First-principles data

formula & system & method & remark & thermochemical threshold at 0 K [eV] \\
\hline
gas-phase ion-pair formation e⁻ + AlBr3(OMe2) → AlBr3⁻ + Me2O⁺ + e⁻ & - & PBE0-D3(BJ)//ωB97X-D3(BJ) & not checked against measurements & 9.26 \\
H⁺ fragment ion production via e⁻ + SiH(SiH$_3$)$_2$ → Si(SiH$_3$)$_2$ + H⁺ + 2e⁻ in the gas phase & - & B2GP-PLYP-D3(BJ)//ωB97X-D3(BJ) & not checked against measurements & 16.65 \\
dissociative electron ionisation of an isolated SnH$_3$(SiH$_3$) molecule into SnH$_2$(SiH$_3$)⁺, atomic hydrogen and 2 outgoing electrons & - & r2SCAN-D4//ωB97X-D3(BJ) & not checked against measurements & 10.34 \\
gas-phase dissociative ionization e⁻ + InCl2(NEt2) → InCl2 + NEt2⁺ (rearranged) + 2 e⁻ & - & PBE0-D3(BJ)//ωB97X-D3(BJ) & not checked against measurements & 7.38 \\
the gas-phase dissociative ionization e⁻ + SiH2(OH2) → SiH2 + H2O⁺ + 2 e⁻ & - & ωB97M-V//ωB97X-D3(BJ) & not checked against measurements & 13.06 \\
gas-phase ion-pair formation e⁻ + C6F5 → C6F4⁺ (SMILES Fc1c#cc(F)c(F)c1F) + F⁻ + e⁻ & parent molecule: pentafluorophenyl radical & B2GP-PLYP-D3(BJ)//ωB97X-D3(BJ) & not checked against measurements & 10.19 \\
the gas-phase dissociative electron attachment e⁻ + FeMe2 → FeMe⁻ + CH3 & - & PBE0-D3(BJ)//ωB97X-D3(BJ) & not checked against measurements & 1.79 \\
gas-phase dissociative electron attachment e⁻ + ZrCl2(OMe)2 → ZrCl(OMe)2 + Cl⁻ & - & PBE0-D3(BJ)//ωB97X-D3(BJ) & not checked against measurements & 1.53 \\
the gas-phase dissociative electron attachment e⁻ + SiF3(OAc) → SiF2(OAc)⁻ + F & - & ωB97M-V//ωB97X-D3(BJ) & not checked against measurements & 4.37 \\
the gas-phase dissociative ionization e⁻ + AlMe2(nBu) → AlMe(nBu) + CH3⁺ + 2 e⁻ & - & ωB97M-V//ωB97X-D3(BJ) & not checked against measurements & 13.41 \\
gas-phase dissociative electron attachment e⁻ + CuCp(PMe3) → Cu(PMe3) + Cp⁻ & - & r2SCAN-D4//ωB97X-D3(BJ) & not checked against measurements & 2.00 \\
electron-impact dissociative attachment of CH$_2$FCHF gas forming CH$_2$FCF and H⁻ & parent molecule: 1,2-difluoroethyl radical & r2SCAN-D4//ωB97X-D3(BJ) & not checked against measurements & 3.38 \\
Cl⁺ fragment ion production via e⁻ + CClI$_2$ → CI$_2$ + Cl⁺ + 2e⁻ in the gas phase & - & CCSD(T)//ωB97X-D3(BJ) & not checked against measurements & 15.88 \\
gas-phase dissociative ionization e⁻ + CH2NHMe → CH2=NH + CH3⁺ + 2 e⁻ & parent molecule: methylaminomethyl radical & r2SCAN-D4//ωB97X-D3(BJ) & not checked against measurements & 11.05 \\
the gas-phase dissociative electron attachment e⁻ + TaF2Cl3 → TaF2Cl2 + Cl⁻ & - & PBE0-D3(BJ)//ωB97X-D3(BJ) & not checked against measurements & 0.47 \\
gas-phase dissociative ionization e⁻ + GaH3(SMe2) → GaH2(SMe2)⁺ + H + 2 e⁻ & - & PBE0-D3(BJ)//ωB97X-D3(BJ) & not checked against measurements & 8.89 \\
Nb⁻ + Cl channel of DEA to gaseous NbCl & - & ωB97M-V//ωB97X-D3(BJ) & not checked against measurements; an atom's spin-orbit lowering may be too small & 3.83 \\
gas-phase dissociative ionization e⁻ + Ru(chd)(CO)3 → Ru(chd)(CO)2 + CO⁺ + 2 e⁻ & chd: 1,3-cyclohexadiene & B2GP-PLYP-D3(BJ)//ωB97X-D3(BJ) & not checked against measurements & 15.85 \\
the gas-phase ion-pair formation e⁻ + PO2Cl → POCl⁺ + O⁻ + e⁻ & - & r2SCAN-D4//ωB97X-D3(BJ) & not checked against measurements & 14.31 \\
gas-phase dissociative ionization e⁻ + c-Si5H10 → H9Si5⁺ (SMILES [SiH]1[SiH2][SiH2][SiH2][SiH2]1) + H + 2 e⁻ & parent molecule: cyclopentasilane & r2SCAN-D4//ωB97X-D3(BJ) & not checked against measurements & 10.31 \\
the gas-phase dissociative electron attachment e⁻ + MoHCl3 → MoHCl2⁻ + Cl & - & r2SCAN-D4//ωB97X-D3(BJ) & not checked against measurements & 1.73 \\
electron-impact dissociative attachment of CF$_3$CHFCHF$_2$ gas forming CF$_3$CHFCHF and F⁻ & parent molecule: 1,1,1,2,3,3-hexafluoropropane & ωB97M-V//ωB97X-D3(BJ) & not checked against measurements & 1.65 \\
gas-phase dissociative electron attachment e⁻ + c-C2H4O → C2H3O⁻ (SMILES [CH]1CO1) + H & parent molecule: ethylene oxide & ωB97M-V//ωB97X-D3(BJ) & not checked against measurements & 3.92 \\
the gas-phase dissociative ionization e⁻ + SnH2(vinyl) → SnH2⁺ (as loosely held pieces) + C2H3 + 2 e⁻ & - & CCSD(T)//ωB97X-D3(BJ) & not checked against measurements & 9.80 \\